ordered Na<sub>1.5</sub>Li<sub>0.5</sub>O (space group P-4m2) by HSE06 -> calculated E<sub>gap</sub> 3.96 eV